Computed values

formula  space group  functional  nearest-neighbour spacing d(Mn–Mn) [Å]  Cr–Mn nearest-neighbor distance [Å]  Y–Mn nearest-neighbor distance [Å]
YCr2Mn10  Cmcm  r²SCAN  2.54  2.58  3.11